Sn7ZnIr4 (Fd-3m), dopants far apart by r²SCAN+SOC (remark: doubtful) => density of electronic states g(E) within roughly 0.4 eV on either side of the Fermi level 0.490 states/eV per atom
TaS2 (R-3m) by rev-vdW-DF2 => density of electronic states g(E) within roughly 0.4 eV on either side of the Fermi level 0.460 states/eV per atom
Bi2In2Sr2As (C2/m), Sb dopant on a Bi site, 1 out of 8 by PBEsol => density of electronic states g(E) within roughly 0.4 eV on either side of the Fermi level 0.339 states/eV per atom
Ga9Cu2Ca3 (Immm) by HISS => density of electronic states g(E) within roughly 0.4 eV on either side of the Fermi level 0.180 states/eV per atom
In2Pd (I4/mcm), neutral In-on-Pd antisite defect, 24 atoms/cell by PBEsol => density of electronic states g(E) within roughly 0.4 eV on either side of the Fermi level 0.406 states/eV per atom
ZnIrNb (P-62m), Ga dopant on a Zn site, 1 out of 9 by vdW-DF3-opt1 => density of electronic states g(E) within roughly 0.4 eV on either side of the Fermi level 0.704 states/eV per atom
IrMnHf2 (P4/mmm), Ni dopant on an Ir site, 1 out of 8 by PBEsol => density of electronic states g(E) within roughly 0.4 eV on either side of the Fermi level 0.509 states/eV per atom
Al5Ir (I4/mcm), neutral native Ir interstitial, 48 atoms/cell by optB88-vdW => density of electronic states g(E) within roughly 0.4 eV on either side of the Fermi level 0.286 states/eV per atom
Co4IrZr (F-43m), Zn dopant on a Co site, 1 out of 16 by OFR2 => density of electronic states g(E) within roughly 0.4 eV on either side of the Fermi level 1.141 states/eV per atom, spin polarization near EF -56.47 %, total magnetic moment per cell 22.52 Bohr magnetons, largest single-site spin moment (m_max) 1.540 Bohr magnetons
Mo2P3As (Cm), neutral As-on-P antisite (next to 1 As and 4 Mo), 36-atom cell by PBEsol => density of electronic states g(E) within roughly 0.4 eV on either side of the Fermi level 0.190 states/eV per atom
InNbHf (I4mm), neutral Nb-on-In antisite defect, 27 atoms/cell by r²SCAN => density of electronic states g(E) within roughly 0.4 eV on either side of the Fermi level 0.828 states/eV per atom
Mo4VTi7Zr4 (C2/m), dopants far apart by PBEsol (remark: doubtful: the cells may differ in a second way, such as a distortion that only some of them made, so their differences needn't come from the stated change) => density of electronic states g(E) within roughly 0.4 eV on either side of the Fermi level 1.341 states/eV per atom, energy of the pair relative to the two isolated defects -0.060 eV
TiSi2 (P3212), Sn dopant on a Si site, 1 out of 18 by LDA => density of electronic states g(E) within roughly 0.4 eV on either side of the Fermi level 0.431 states/eV per atom
Zn2Pd9Pt (P4/mmm), neutral Pt-on-Zn antisite defect, 48 atoms/cell by PBEsol => density of electronic states g(E) within roughly 0.4 eV on either side of the Fermi level 1.161 states/eV per atom
Al7Ni2Co3Pt2 (P2/m) by PBEsol => density of electronic states g(E) within roughly 0.4 eV on either side of the Fermi level 0.514 states/eV per atom, spin polarization near EF -5.91 %, largest single-site spin moment (m_max) 0.538 Bohr magnetons, energy of mixing ΔE_mix (reference states: Pt2Ni5Al7 and Pt2Co5Al7, both in space group P2/m) 11.27 meV per atom
In2Ni9Sc (R-3m), Nb dopant on a Sc site, 1 out of 4 by PBEsol => density of electronic states g(E) within roughly 0.4 eV on either side of the Fermi level 1.125 states/eV per atom, spin polarization near EF -15.99 %, total magnetic moment per cell 7.456 Bohr magnetons, largest single-site spin moment (m_max) 0.265 Bohr magnetons